1. adsorbed CHCOH on Cu(111): detailed balance with unit sticking on optB88-vdW//rev-vdW-DF2 (remark: the same calculation in rev-vdW-DF2 missed its lab check on binding energies) log10(kd/s⁻¹) for desorption at 200 °C -1.3, log10(kd/s⁻¹) for desorption at 300 °C 2.0, log10(kd/s⁻¹) for desorption at 400 °C 4.3
2. layered hexagonal (held flat) ZnO with Be on 25% of the cation sites, stress-free, one quasi-random Zn36Be12O48 cell: HSE06 on r²SCAN+rVV10 geometries (remark: not checked against measurements) valence band top measured from that of the wurtzite phase, using anion alignment 0.04 eV, shift of the conduction band minimum from its wurtzite-phase value, referenced to the anions -0.02 eV
3. an N vacancy near the interface of Si3N4 on Si(001), 0.2 Å into the amorphous Si3N4 from interface 2, at a site bonded to 3 Si: r²SCAN (remark: one site in one model; one charge is only metastable; the same calculation in HSE06 missed its lab check) (+3/+2) charge transition level above the Si VBM -0.17 eV
4. bare Ru(0001), surface Ru atom (bonded to 9 Ru, and to Cl of the adsorbate; level with the adsorbate-free surface's top heavy atom; one of 4 alike) beside intact adsorbed MoO2Cl2, coverage 0.99 per nm²: r²SCAN on r²SCAN+rVV10 geometries (remark: partly dissociated, with a bond stretched by over 18%; at best metastable, as a reacted form is lower) initial-state Bader charge of Ru (no core hole) 0.06 e, final-state partial charge on Ru from Bader analysis, including the charge of the core hole -0.21 e
5. cyclo[CH2CH2CH2CHCH] adsorbed on Rh(111): rev-vdW-DF2 ΔZPE_ads -0.02 eV, total net Bader charge summed over the adsorbate atoms 0.00 e, adsorption-induced work function change at a coverage of one adsorbate per 1.01 nm² -0.93 eV, highest harmonic wavenumber of the adsorbate 3010 1/cm
6. aqueous cleavage of the Al-O bond of [Al(OH)(H2O)4-OH2]²⁺ by water, H₂O/H₂O exchange in pure water, 3 explicit waters in addition to the reactants: ωB97M-V/SMD//B3LYP-D4 (remark: this method missed its lab check; continuum solvation is poor at so high a charge; ωB97M-V's barriers on metals are below measured ones) Δ‡G at 25 °C (greatest increase from the reactants or any preceding local minimum) 31.6 kJ/mol, log10 of the Eyring rate constant per bond (s⁻¹) in pure water at 25 °C 7.3
7. clean W(110), ordered monolayer of the alkyne C6H10 (R-C≡CH → RCC* + ½ H2, R = butyl): optB88-vdW on rev-vdW-DF2 geometries (remark: this kind of calculation missed its lab check) surface density that minimises the energy per adsorbed molecule (3.54, 4.04 and 4.72 compared) 3.54 molecules/nm²
8. InGaZnO₄ (amorphous), Ga atom (bonded to 4 O; 2.25 Å from the defect) at an O vacancy (charge 0; the missing O was bonded to 1 In, 2 Ga and 1 Zn; nearest metals In at 1.6 Å, Zn at 2.0 Å, Ga at 2.3 Å, Ga at 2.5 Å and Ga at 2.8 Å): r²SCAN (remark: such values missed their lab check; a learned potential made the glass) nuclear quadrupole coupling constant C_Q of ⁷¹Ga 39.2 MHz, asymmetry parameter of the nuclear quadrupole interaction 0.12